Computed values

MoSi2 (I4/mmm), cleavage through a sheet of Sn on Si sites in the (001) plane, C11b structure, 2.44 Sn per nm² or 1 per 4 primitive cells of the plane, neutral cell, cut between atomic planes 1.33 Å apart, with Si outermost on both sides
functional: r2SCAN
rigid-body separation energy E_sep at a crack opening of 2.2 Å: 4.091 J/m2
unrelaxed cleavage energy at full separation: 4.429 J/m2